Simulation summary

At the PET-OMAD-S (machine-learned potential) level, YTi₃B₈ in P6/mmm shows a volume of 9.3 Å³ per atom.
At the PET-OMat-S (machine-learned potential) level, yttrium platinum borocarbide in I4/mmm shows a volume of 13.0 Å³ per atom.
At the HSE level, Mo2WSi6 in C222 shows a volume of 13.2 Å³ per atom.
According to rev-vdW-DF2, antiperovskite Y₃TlC in Pm-3m has a volume of 23.5 Å³ per atom.